{"formula": "La2Ir2Ni", "sg": "C2/m, #12", "case": "Co at the Ir position (Co_{Ir}), 1 out of 12", "xc": "r²SCAN+rVV10", "remark": "doubtful: it includes the strain energy of another functional's geometry", "substitution energy E_sub [eV]": 1.6}
{"formula": "Ga3Al3As2Sb4", "sg": "Pmm2, #25", "case": "C at the As position (C_{As}), 1 out of 8", "xc": "LDA", "calculated occupied-unoccupied gap [eV]": 0.000}
{"formula": "ZrRhAu", "sg": "I4mm", "case": "(110) surface, 12.1 Å film", "xc": "PBEsol", "surface energy per unit area [J/m2]": 1.6}
{"formula": "VPt3Te8", "sg": "P-3m1", "xc": "LDA", "DOS near EF (about ±0.4 eV) [states/eV per atom]": 0.550, "near-EF spin polarization [%]": 40.44, "largest single-site spin moment (m_max) [μ_B]": 1.719}
{"formula": "Mg3Sn5O8", "sg": "Cmm2, #35", "case": "ultrathin sheet, 2-layer stack", "xc": "r²SCAN+D3(BJ)", "directional harmonic mean hole mass ⟨1/mh*⟩⁻¹ [m0]": 1.005}
{"formula": "CoPt3Ni2", "sg": "C2/m, #12", "xc": "r2SCAN", "magnetization M [μB per atom]": 0.8}
{"formula": "Y6Ga2Se9S3", "sg": "P1, #1", "xc": "HSE06", "calculated band gap Eg [eV]": 2.4}
{"formula": "SrPt2Si", "sg": "P6_222, #180", "case": "(11-20) face, film 7.2 angstroms in thickness", "xc": "r²SCAN+SOC", "DOS near EF (about ±0.2 eV) [states/eV per atom]": 0.490}